First-principles data

* interstitial O₂ in amorphous Ga-Zn-O (Ga:Zn = 2:1), cavity-adjacent site, triplet η¹-O₂ on Zn when q = 0, r(Zn–O) = 2.44 Å, terminal O not metal-coordinated: DD-PBE0 (remark: a learned potential made the glass; not checked against measurements, and a related check on crystals missed; one site in one model) effective correlation energy U 0.18 eV